Calculated properties

S₄VW [Cm], ultrathin sheet, 1 layer / rev-vdW-DF2 / workfunction 6.05 eV
CsCd4P3 [P4/mmm], neutral P vacancy (4-fold site), 32-atom cell / TM (remark: doubtful) / total magnetization of the cell 0.985 Bohr magnetons
Ag₂CaS₄Sn [I4̄2m] / r2SCAN+D3(BJ)-ATM / harmonic mean of the directional hole effective masses 0.635 m_0
Ti3Fe2Pd [P4/mmm], (110) surface, 10.1 Å film / DFT-r2SCAN / DOS near EF (about ±0.2 eV) 0.703 states/eV per atom
C₄CrTa₃ [P4/mmm], vanadium replacing chromium, 1 in 4 / DFT-PBEsol / DOS near EF (about ±0.4 eV) 0.421 states/eV per atom / spin polarization near EF 12.12 % / total magnetization of the cell 4.731 Bohr magnetons / maximum site-projected spin moment 1.701 Bohr magnetons
Ge₂LaRu₂Sr [P4mm], neutral strontium vacancy, 24-atom cell, from the pure elements / DFT-HSE06 (remark: doubtful: it includes the strain energy of another functional's geometry) / formation energy 1.99 eV
(001)-oriented AgAu₂Cu₂Pd₂ surface [C2/m], 17.7 Å film / DFT-PBEsol / workfunction 4.89 eV
dirubidium rhodizonate [C2/m], neutral oxygen vacancy (site 2 of 2), 28-atom cell / BLYP / total magnetization of the cell 2 Bohr magnetons / maximum site-projected spin moment 0.329 Bohr magnetons
vacancy-ordered double perovskite potassium hexachlorotitanate(IV), (111) slab, 16.9 Å film / TM (remark: doubtful: it includes the strain energy of another functional's geometry) / surface energy γ 0.10 J/m2
Al₂MgSe₄ [I4̄], arsenic replacing selenium, 1 in 20 / DD-RSH-CAM / theoretical highest occupied to lowest unoccupied eigenvalue gap 2.468 eV / total magnetization of the cell 1 Bohr magnetons / maximum site-projected spin moment 0.428 Bohr magnetons
Al₂GaHf₃NiPd₂, (010) thin film, about 12 Å thick ({10-10} on the underlying hexagonal axes) / HSE12 / DOS near EF (about ±0.2 eV) 0.362 states/eV per atom
CaH₄O₆Se [C2/c], neutral hydrogen vacancy (site 1 of 2), 24-atom cell / LAK / total magnetization of the cell 1 Bohr magnetons / maximum site-projected spin moment 0.765 Bohr magnetons